Calculated properties

| formula | symmetry | theory | result |
|---|---|---|---|
| Hf1 N3 Y2 | Immm, #71 | r2SCAN | imaginary part of the dielectric constant due to interband transitions at 3 eV 1.6; imaginary part of the dielectric constant due to interband transitions at 5 eV 4.3 |
| La3Y2NbN6 | C2/m | r2SCAN | imaginary part of the dielectric constant due to interband transitions at 3 eV 5.1; imaginary part of the dielectric constant due to interband transitions at 5 eV 5.9 |
| Gd1 Pd2 Si2 | I4/mmm, #139 | r2SCAN | imaginary part of the dielectric constant due to interband transitions at 0.5 eV 41; imaginary part of the dielectric constant due to interband transitions at 0.75 eV 40; imaginary part of the dielectric constant due to interband transitions at 1 eV 29; imaginary part of the dielectric constant due to interband transitions at 1.25 eV 19; imaginary part of the dielectric constant due to interband transitions at 1.5 eV 14; imaginary part of the dielectric constant due to interband transitions at 2 eV 11 |
| Ga3 Ti2 Zr3 | P6$_{3}$/mcm, #193 | r2SCAN | imaginary part of the dielectric constant due to interband transitions at 0.5 eV 42; imaginary part of the dielectric constant due to interband transitions at 0.75 eV 38; imaginary part of the dielectric constant due to interband transitions at 1 eV 31; imaginary part of the dielectric constant due to interband transitions at 1.25 eV 27; imaginary part of the dielectric constant due to interband transitions at 1.5 eV 25; imaginary part of the dielectric constant due to interband transitions at 2 eV 22 |